Computed values

Within HSE06+D3, ReFeF7 [#2] is found to have a largest local moment of 4.09 μB, a magnetic polarization J of 0.00 T and an energy change from FM to the most stable non-FM ordering of -92 meV per magnetic atom.
Within DFT (PBEsol), Mn4W2TaB4 [#139] (remark: the magnetic order is undecided) is found to have a largest local moment of 1.10 μB, a magnetic polarization J of 0.00 T, a spin polarization ratio at the Fermi energy (absolute value) of 0.00 % and an energy change from FM to the most stable non-FM ordering of -4 meV per magnetic atom.